DFT results

DD-r2SCAN gives a vacancy of Si in beta-Si3N4 [P63/m] (net spin 0 μB at charge -2 and 1 μB at charge -3) (remark: a lower electronic state was found; one vibration describes it poorly; such barriers missed their lab check, and real ones can be far lower) an E_b,n (classical, CC diagram, q = -2 before capture) of 0.03 eV and a Marcus electron-capture barrier, q = -2 of 0.06 eV.
HSE predicts that the (Pt_Si + Naᵢ) complex in diamond cubic elemental silicon [Fd-3m] (net spin 1 μB at charge 0 and 0 μB at charge -1) (remark: the spin is unsure; from an extrapolated curve; such barriers missed their lab check, and real ones can be far lower) has a hole capture barrier E_b (classical, CCD, initial charge state q = -1) of 0.93 eV.
HISS gives Re_Ga in InGaZnO₄ (indium gallium zinc oxide) [P2/m] (with its cations ordered, net spin 1 μB at charge +3 and 2 μB at charge +2) (remark: such barriers missed their lab check, and real ones can be far lower) an E_b,n (classical, CC diagram, q = +3 before capture) of 0.46 eV, a Marcus electron-capture barrier, q = +3 of 0.49 eV and a non-radiative hole-capture barrier by Marcus theory, starting from charge state +2 of 0.02 eV.
HISS gives Cᵢ in wurtzite aluminium nitride (net spin 2 μB at charge 0 and 1 μB at charge -1, in a metastable form at charge 0) (remark: the spin is unsure; such barriers missed their lab check, and real ones can be far lower) an E_b,n (classical, CC diagram, q = 0 before capture) of 0.37 eV, a Marcus electron-capture barrier, q = 0 of 0.35 eV and a non-radiative hole-capture barrier by Marcus theory, starting from charge state -1 of 1.70 eV.
HSE gives Taᵢ in m-hafnium(IV) oxide (net spin 0 μB at charge +3 and 1 μB at charge +2) (remark: the spin is unsure; a lower electronic state was found; the host also self-traps holes; such barriers missed their lab check, and real ones can be far lower) a hole capture barrier E_b (classical, CCD, initial charge state q = +2) of 2.13 eV and a non-radiative hole-capture barrier by Marcus theory, starting from charge state +2 of 1.61 eV.
DD-r2SCAN predicts that interstitial K in α-quartz SiO2 [P3221] (net spin 0 μB at charge +1 and 1 μB at charge 0) (remark: one charge is never the lowest (negative U); one vibration describes it poorly; from an extrapolated curve; such barriers missed their lab check, and real ones can be far lower) has an E_b,n (classical, CC diagram, q = +1 before capture) of 0.55 eV, a Marcus electron-capture barrier, q = +1 of 0.42 eV and a non-radiative hole-capture barrier by Marcus theory, starting from charge state 0 of 2.03 eV.
HSE gives V_O in beta-gallium sesquioxide (on the O site with 3 Ga neighbours at a mean 1.87 Å, net spin 1 μB at charge +1 and 0 μB at charge 0, in a metastable form at charge +1) (remark: one charge is never the lowest (negative U); such barriers missed their lab check, and real ones can be far lower) an E_b,n (classical, CC diagram, q = +1 before capture) of 0.13 eV and a Marcus electron-capture barrier, q = +1 of 0.15 eV.
DD-r2SCAN gives Re_Zr in baddeleyite (zirconium(IV) oxide) (net spin 2 μB at charge -1 and 1 μB at charge -2, in a metastable form at charge -1) (remark: one charge is never the lowest (negative U); the spin is unsure; such barriers missed their lab check, and real ones can be far lower) an E_b,n (classical, CC diagram, q = -1 before capture) of 0.01 eV and a Marcus electron-capture barrier, q = -1 of 0.02 eV.
DD-r2SCAN gives Tc_Si in 4H-carborundum (on the hexagonal site of Si, net spin 1 μB at charge 0 and 0 μB at charge -1) (remark: such barriers missed their lab check, and real ones can be far lower) an E_b,n (classical, CC diagram, q = 0 before capture) of 0.52 eV and a Marcus electron-capture barrier, q = 0 of 0.45 eV.
HISS predicts that the (V_Si + Fᵢ) complex in zinc-blende SiGe (an ordered alloy, net spin 2 μB at charge -1 and 1 μB at charge -2) (remark: the same atoms are lower as another defect; the spin is unsure; such barriers missed their lab check, and real ones can be far lower) has an E_b,n (classical, CC diagram, q = -1 before capture) of 0.04 eV, a Marcus electron-capture barrier, q = -1 of 0.03 eV and a non-radiative hole-capture barrier by Marcus theory, starting from charge state -2 of 1.40 eV.
HISS predicts that Co_Hf in HfZrO₄ (hafnium zirconate) [Pc] (net spin 5 μB at charge 0 and 4 μB at charge -1) (remark: the same atoms are lower as another defect; a real capture probably passes through an excited state; the carrier changes its orbital on the way; from an extrapolated curve; such barriers missed their lab check, and real ones can be far lower) has an E_b,n (classical, CC diagram, q = 0 before capture) of 2.30 eV.
DD-r2SCAN gives Ga on N's site in wurtzite GaN [P63mc] (net spin 1 μB at charge -1 and 0 μB at charge -2) (remark: the carrier changes its orbital on the way; such barriers missed their lab check, and real ones can be far lower) an E_b,n (classical, CC diagram, q = -1 before capture) of 0.03 eV and a Marcus electron-capture barrier, q = -1 of 0.03 eV.
DD-r2SCAN predicts that Be_In in bixbyite diindium trioxide (on the In site with 6 O neighbours at a mean 2.19 Å, net spin 1 μB at charge 0 and 0 μB at charge -1) (remark: the same atoms are lower as another defect; such barriers missed their lab check, and real ones can be far lower) has an E_b,n (classical, CC diagram, q = 0 before capture) of 0.07 eV and a Marcus electron-capture barrier, q = 0 of 0.09 eV.
DD-r2SCAN predicts that Rh_Al in alpha-aluminum(III) oxide (net spin 1 μB at charge -3 and 0 μB at charge -4) (remark: one charge is never the lowest (negative U); an unsure charge correction; such barriers missed their lab check, and real ones can be far lower) has an E_b,n (classical, CC diagram, q = -3 before capture) of 0.04 eV and a Marcus electron-capture barrier, q = -3 of 0.03 eV.